First-principles data

Crystal	Space group	Case	Functional	Result	experiment
hexagonal Al3Ca3NiSi2	P-62m, hexagonal	-	HISS	calculated band gap 0.0 eV	-
LiCeCu2P2	P-3m1	(11-20) surface, 5.9 Å film	DFT-PBEsol	work function 3.7 eV	-
monoclinic BiLaO3	P21/c, monoclinic	neutral interstitial O (O_i), vs. pure elements, 40 atoms/cell	DFT-r2SCAN	formation energy 0.4 eV	-
WPt2	Immm	Ca substituting for Pt, 10% Ca	DFT-r2SCAN	lattice constant a 2.803 Å; lattice constant b 4.019 Å; lattice constant c 8.409 Å; mean distance from the doped site to its 12 nearest neighbours 2.899 Å; change in volume per atom 4.127 %	-
Cs2IrOCl5	Cmcm	(001) surface, 12.9 Å film	DFT-HSE06	magnetic moment 0.2 μB/atom	-
monoclinic Sc6Si2SnZn6	C2/m, monoclinic	-	DFT (LDA)	density of states within about 0.4 eV of the Fermi level 0.670 states/eV per atom; energy of mixing from Sc2Zn2Sn and Sc2Zn2Si in the Cmmm structure 11.92 meV/atom	-
orthorhombic bismuth cobaltate (BiCoO3)	Pnma, orthorhombic	(100) slab, 10.9 Å thick layer	DFT-HSE06	electron affinity 4.0 eV	-
ZrSn3S7Te	P3m1	neutral S vacancy (site 3 of 7), 36-atom cell, from the pure elements	r²SCAN+D3(BJ)	formation energy 1.9 eV	-
monoclinic HfMgO6Y2	P21/c, monoclinic	-	DFT-PBEsol	calculated band gap 4.7 eV	-
tetragonal PdRuSc2	P4/mmm, tetragonal	(110) slab, 6.8 Å thick layer	r²SCAN+SOC	surface energy 1.9 J/m2	-
hexagonal B3Ru7	P63mc, hexagonal	-	DFT-HSE06	density of states within about 0.4 eV of the Fermi level 0.576 states/eV per atom	-
tetragonal In2P4SnZn	I-42m, tetragonal	Ti replacing In (Ti_In), 1 out of 8	DFT-r2SCAN	lattice constant a 5.750 Å; lattice constant c 11.60 Å; mean distance from the doped site to its 4 nearest neighbours 2.452 Å; change in volume per atom -0.721 %	-
tetragonal SnZr2	I4/mcm, tetragonal	-	DFT-HSE06	calculated band gap 0.0 eV	-
rhombohedral Ga2RuSc4Zn	R-3m, rhombohedral	(10-10) slab, 4.0 Å thick layer	DFT-HSE06	work function 3.4 eV	-
CdSiP2	I-42d	-	DFT-PBEsol	calculated band gap 1.2 eV	band gap 2.2 eV
trigonal CaSn2Te3	P-3m1, trigonal	-	MACE-MPA-0 (machine-learned potential)	lowest optical phonon at the zone centre (negative if imaginary) 30.63 cm⁻¹	-